{"formula": "gas-phase transition state leading from RhCl(PF3) and CH3OH to the oxidative-addition product RhH(CH3O)Cl(PF3)", "case": "singlet path", "xc": "ωB97X-D3(BJ)", "imaginary-mode wavenumber (magnitude) [cm-1]": 1136, "r_Rh–C (extra reactant–reactant bond) [Å]": 2.54, "MBO(Rh–C) for the additional bond between reactants 1 and 2": 0.13, "sum of Hirshfeld charges on the atoms of the first reactant [e]": 0.05}
{"formula": "OH-terminated amorphous SiO2 (4.1 OH nm⁻²)", "case": "reaction O-H* + SiMe(NMe2)3 → O-SiMe(NMe2)2* + HNMe2 (first ligand exchange), 1.45 nm² cell", "xc": "r2SCAN+rVV10", "remark": "not checked against measurements; one patch of a glass that a learned potential made", "ΔE_ads of the pre-reaction complex (negative when bound) [eV]": -1.37, "overall reaction energy ΔE (isolated reactants → isolated products) [eV]": -1.49, "energy of the adsorbed products relative to the separated reactants, prior to desorption [eV]": -1.96, "desorption energy of the gas-phase product [eV]": 0.47}
{"formula": "monoclinic HfO2", "sg": "P21/c", "case": "La on Hf's site next to interstitial Cu, in its lowest form at each charge", "xc": "r2SCAN", "remark": "not checked against measurements", "relaxation volume ΔV_rel of the 0 charge state [Å3]": 17.4, "formation energy sensitivity to equibiaxial tensile strain in the (001) plane for the defect with charge 0, ∂E_form/∂ε [meV/%]": -393, "strain derivative of the defect formation energy under uniaxial tension along [100], charge state 0 [meV/%]": -111}
{"formula": "MgO", "sg": "Fm-3m", "case": "Li on Mg's site, charge +1, spin 1, about Cs symmetry, nucleus: O with 5 Mg at 2.07 to 2.15 Å and 1 Li at 2.15 Å, 2.94 Å from the atom with the most spin", "xc": "r2SCAN on HSE06 geometries", "remark": "HSE06, which gave the structure, may spread the hole too far", "e²qQ/h for ¹⁷O [MHz]": -2.30, "atomic spin population (Voronoi partitioning) [electrons]": 0.169}
{"formula": "amorphous In-Ga-O with In:Ga = 1:1", "case": "O atom (neighbours Ga at 1.82 Å (which has 4 O), Ga at 2.00 Å (4 O), In at 2.16 Å (6 O), In at 2.31 Å (6 O); 2.33 Å from the defect) at an O vacancy holding one H (charge +1; as H on metal; the missing O was bonded to 1 In and 2 Ga; nearest metals Ga at 1.9 Å, In at 2.2 Å, Ga at 2.4 Å, Ga at 2.9 Å and Ga at 3.5 Å)", "xc": "LAK ΔSCF on r2SCAN geometries", "remark": "not checked against measurements; a learned potential made the glass; without the cell's charged background, about 0.2 eV higher per unit of positive charge", "O 1s chemical shift in binding energy, referenced to the average of all O sites in the defect-free film [eV]": 0.69}
{"formula": "amorphous Ga-Zn-O with Ga:Zn = 1:2", "case": "O atom (bonded to 1 Ga and 3 Zn; 3.42 Å from the defect) at an O vacancy (charge 0; the missing O was bonded to 1 Ga and 2 Zn; nearest metals Ga at 1.5 Å, Zn at 1.5 Å, Zn at 2.1 Å, Ga at 3.2 Å and Zn at 3.4 Å)", "xc": "LAK on r2SCAN geometries", "remark": "such values missed their lab check; a learned potential made the glass", "C_Q (e²qQ/h) of ¹⁷O [MHz]": 1.40}
{"formula": "amorphous In-Ga-Zn oxide (In:Ga:Zn = 1:1:2)", "case": "O atom (bonded to 2 Ga and 1 Zn; to 2 Ga without the defect; 2.87 Å from the defect) at an O vacancy with one H 4.8 Å away (charge -1; as H on metal; the missing O was bonded to 1 In and 2 Zn; the metals nearest to the vacant site are In at 1.4 Å, Zn at 2.0 Å, Zn at 2.5 Å, Zn at 3.1 Å and Zn at 3.3 Å)", "xc": "LAK on r2SCAN geometries", "remark": "such values missed their lab check; a learned potential made the glass; metals trap two of the electrons, and in HSE06 such forms are almost never as stable as charge +1", "C_Q (e²qQ/h) of ¹⁷O [MHz]": 4.76}
{"formula": "4H-carborundum", "case": "complex formed by a P substitutional on Si and a Cl substitutional on C, 4H polytype, charge -1, spin 1/2, on the hexagonal site of C and the quasi-cubic site of Si, about C1 symmetry, nucleus: C with 4 Si at 1.88 to 1.90 Å, 4.42 Å from the atom with the most spin", "xc": "HSE06", "A_iso(¹³C) [MHz]": 25.6, "axial component b of the carbon-13 hyperfine tensor (A∥ = a + 2b) [MHz]": 1.49, "atomic spin population (Voronoi partitioning) [electrons]": 0.016, "PAW-sphere s spin population of the atom [electrons]": 0.004, "site-projected net spin of p character (PAW sphere) [electrons]": 0.008}
{"formula": "otherwise clean GaAs(110), strained by −3.0% in its plane", "case": "reaction CH3* + H* → CH4(g) (recombinative desorption) at two bonded surface atoms (Ga-CH3 and As-H), 1.27 nm² cell", "xc": "ωB97M-V//r2SCAN+rVV10", "remark": "r2SCAN+rVV10 missed its lab check on barriers; a higher saddle may lie on the way", "activation energy barrier (Ea) [eV]": 1.75, "energy barrier of the reverse surface reaction, from adsorbed products [eV]": 2.13}
{"formula": "C interstitial defect in the vicinity of the nitrided SiO2/4H-SiC{0001} polar-face interface", "case": "0.6 Å into the amorphous SiO2 from interface 2, the C face, (000-1), of 4H-SiC against nitrided SiO2, bonded to 1 C + 1 O at charge +2, bonded to 1 C + 1 O + 1 Si at charge -2", "xc": "TASK", "remark": "one site in one model; a metastable level in HSE06; includes a wider rearrangement of the stack; the same calculation in HSE06 missed its lab check", "+2/+1 CTL referenced to the 4H-SiC VBM [eV]": 0.28}
{"formula": "amorphous Ga-Zn-O with Ga:Zn = 1:1", "case": "O atom (neighbours Ga at 1.80 Å (which has 4 O), Zn at 1.95 Å (4 O), Zn at 1.98 Å (4 O); 3.4 Å from the defect) at an O vacancy (charge 0; the missing O was bonded to 2 Ga and 1 Zn; nearest metals Ga at 1.5 Å, Ga at 1.7 Å, Zn at 2.5 Å, Ga at 3.5 Å and Ga at 3.8 Å)", "xc": "LAK ΔSCF on r2SCAN geometries", "remark": "not checked against measurements; a learned potential made the glass", "O 1s chemical shift in binding energy, referenced to the average of all O sites in the defect-free film [eV]": -0.04}
{"formula": "pristine Ru(0001)", "case": "ordered monolayer of the carboxylic acid C12H22O2 (R-COOH → RCOO* + ½ H2, R = undec-10-enyl), 4.54 molecules per nm², 2 per cell", "xc": "BEEF-vdW on rev-vdW-DF2 geometries", "remark": "not checked against measurements", "SAM formation energy per molecule vs the unfunctionalized surface and gas-phase precursor (negative if exothermic) [eV]": -1.62, "substrate workfunction (WF) before SAM deposition [eV]": 5.23}
{"formula": "F-terminated bixbyite Y2O3(111) (3.1 F nm⁻²)", "case": "reaction YI* + F* + HI(g) → YI2* + HF(g) at a top Y atom (originally bonded to 3 O and 3 F), 1.94 nm² cell", "xc": "rev-vdW-DF2//r2SCAN+rVV10", "remark": "not checked against measurements; a state may be metastable", "energy of reaction for ligand uptake [eV]": 0.35}
{"formula": "initially clean TiN(100) after adsorption of 2.8 I atoms per nm²", "case": "0.71 nm² cell", "xc": "r2SCAN+rVV10", "electron work function [eV]": 5.41, "change in work function from the unmodified surface [eV]": 2.61}
{"formula": "Al2O3 on In3GaZn2O8 (both amorphous)", "case": "O atom (bonded to 3 Al at 1.79 to 1.92 Å; 2.7 Å from the defect's centre; 5.4 Å into the amorphous Al2O3 from the other interface) at an O vacancy with added F (charge +1; 5.1 Å into the amorphous Al2O3 from the interface) in a stack", "xc": "HSE06 ΔSCF", "remark": "atoms' shifts narrowly missed their lab check; one small model of the interface", "defect-induced shift in the O 1s binding energy of the same atom [eV]": 0.83}
{"formula": "Hf0.5Zr0.5O2:(Sc,H) in the polar Pca2₁ phase, 3.12% cation-site Sc and 1.56% anion-site H", "case": "stress-free, one quasi-random Zr16Hf15ScO63H cell, lowest unconstrained path found for polarization reversal in 32 formula units", "xc": "PBEsol", "remark": "not checked against measurements", "energy barrier to polarisation reversal, ΔEb [meV per formula unit]": 53.7}
{"formula": "gaseous ZnH(OH)", "case": "name: hydrido(hydroxo)zinc", "xc": "G0W0@ωB97X-D3(BJ)//ωB97X-D3(BJ)", "binding energy of occupied level 1, counted from the highest, with levels of like energy grouped [eV]": 11.1}
{"formula": "bare Ge(100) p(2×2) surface with tilted dimers", "case": "C atom (in C8H13Pt; bonded to 3 H and C) of reacted Pt(MeCp)Me3 (split into C8H13Pt (on Ge) and CH3 (on Ge)), coverage 0.78 per nm²", "xc": "r2SCAN+rVV10", "remark": "other products may be lower", "C–H bond length [Å]": 1.09, "interatomic distance between bonded C atoms [Å]": 1.49, "height above the topmost non-hydrogen atom of the adsorbate-free surface [Å]": 4.4}
{"formula": "bare cubic TaN(100), distorted", "case": "Ge atom (in Cl2Ge; bonded to 2 Cl, and to Ta of the surface) of reacted GeCl4 (split into Cl2Ge (on Ta) and 2 × Cl (on Ta)), coverage 0.65 per nm²", "xc": "r2SCAN ΔSCF on r2SCAN+rVV10 geometries", "remark": "its lab check passed, but had no case like this; the thin slab distorts; the surface is metastable, as it has a lower form; the slab is probably too thin, so it may be 0.4 eV off; a 3p hole stands in for the 3d one; other products may be lower", "Ge 3d5/2 binding energy (referenced to the Fermi level, calibrated to one measured line) [eV]": 29.50}
{"formula": "amorphous 4:1:1 indium-gallium-zinc oxide", "case": "O atom (bonded to 1 In, 1 Ga and 1 Zn; 3.70 Å from the defect) at an O vacancy (charge 0; the missing O was bonded to 2 In, 1 Ga and 1 Zn; nearest metals Zn at 1.7 Å, Ga at 1.7 Å, In at 2.4 Å, In at 2.4 Å and Ga at 3.3 Å)", "xc": "HSE06 on r2SCAN geometries", "remark": "such values missed their lab check; a learned potential made the glass", "C_Q (e²qQ/h) of ¹⁷O [MHz]": 5.59}
{"formula": "amorphous 2:1:2 indium-gallium-zinc oxide", "case": "O atom (bonded to 1 Ga and 2 Zn; 2.95 Å from the defect) at two interstitial H from a split H2 (charge 0; as one H on metal and a hydroxyl; the metals nearest to either H are In at 1.9 Å, Zn at 2.4 Å, Zn at 2.4 Å, Zn at 2.5 Å and Zn at 2.5 Å)", "xc": "r2SCAN", "remark": "not checked against measurements; a learned potential made the glass; with the core hole its sign may differ", "initial-state chemical shift of the O 1s binding energy from its mean in the defect-free film [eV]": -0.27, "initial-state O 1s core-level binding energy shift relative to the same atom in the defect-free structure [eV]": 0.04}
{"formula": "zinc-blende CdS", "sg": "F-43m", "case": "Rh on Cd's site", "xc": "HSE06", "lower limit of the stable charge states [e]": 0.00}
{"formula": "wurtzite aluminium nitride", "sg": "P63mc, #186", "case": "complex formed by a missing N atom and a Si substitutional on Al, charge +1, spin 1/2, about Cs symmetry, nucleus: Al with 4 N at 1.88 to 1.90 Å, 6.3 Å from the atom with the most spin, mean of 2 alike", "xc": "r2SCAN on HSE06 geometries", "²⁷Al CQ [MHz]": 1.53, "atomic spin population (Voronoi partitioning) [electrons]": 0.006}
{"formula": "equilibrium [Ge(C2O4)(OH)3(H2O)]⁻ + C2H2O4 ⇌ [Ge(C2O4)2(OH)(H2O)]⁻ + 2 H2O in aqueous solution", "case": "ligand, in any protonation state: oxalate", "xc": "ωB97M-V/C-PCM//B3LYP-D4 with no outer waters", "remark": "not checked against measurements, and ωB97M-V/SMD's mean absolute error on binding constants is 9.3 log units", "log Keq at 25 °C": 8.8}